Q: What does PBEsol on rescaled r2SCAN geometries give for Br trapped at a vacancy of Si in IrSi in Pnma (remark: not checked against measurements; the lowest interstitial has a host atom off its site, which may take a high barrier to reach; the small cell strains the interstitial, raising its energy)?
A: The log10 of the vacancy-to-host-atom ratio at which half of the bromine is trapped at 100 °C is -71.7, the log10 of the vacancy-to-host-atom ratio at which half of the bromine is trapped at 400 °C is -39.7 and the log10 of the vacancy-to-host-atom ratio at which half of the bromine is trapped at 800 °C is -24.8.

Q: What does r²SCAN give for the V_Ti–Br complex in dititanium nitride in P4<sub>2</sub>/mnm, No. 136 (remark: not checked against measurements)?
A: The log10 of the vacancy-to-host-atom ratio at which half of the bromine is trapped at 100 °C is -47.9, the log10 of the vacancy-to-host-atom ratio at which half of the bromine is trapped at 400 °C is -26.6 and the log10 of the vacancy-to-host-atom ratio at which half of the bromine is trapped at 800 °C is -16.7.

Task: estimate the r2SCAN+rVV10 on rescaled r2SCAN geometries result for Br trapped at a vacancy of Mo in Mo3Si in Pm-3n (remark: not checked against measurements; the small cell strains the interstitial, raising its energy).
Answer: log10 of the vacancy-to-host-atom ratio at which half of the bromine is trapped at 100 °C -101.5, log10 of the vacancy-to-host-atom ratio at which half of the bromine is trapped at 400 °C -56.6 and log10 of the vacancy-to-host-atom ratio at which half of the bromine is trapped at 800 °C -35.8